Computed values

RPBE gives an isolated Mg adatom on the bare TiN(100) surface (unreacted with the surface) (remark: the same calculation in r2SCAN+rVV10 missed its lab check) an E_bind vs. free atom (> 0 if bound) of 0.24 eV.